Ti$_{3}$B$_{5}$C [P$\bar{6}$2m]; PBE; heat of formation -0.89 eV per atom
SrAs$_{2}$O$_{6}$ [P$\bar{3}$1m]; HSE06; heat of formation -1.82 eV per atom
Li4SbS2Br3 [C2/m]; r²SCAN+D4; heat of formation -1.33 eV per atom
Y$_{2}$Ir$_{3}$Ge$_{5}$ [Ibam]; r2SCAN; heat of formation -0.78 eV per atom
Rb$_{2}$NaTmCl$_{6}$ [Fm$\bar{3}$m]; r²SCAN+rVV10; heat of formation -2.48 eV per atom
RbIn$_{2}$Cl$_{2}$F$_{5}$ [I4/mmm]; r2SCAN; heat of formation -2.46 eV per atom
EuSeO$_{3}$ [P$\bar{1}$]; r2SCAN; heat of formation -1.97 eV per atom
Pt5Sn [P-3m1]; PBE; heat of formation -0.22 eV per atom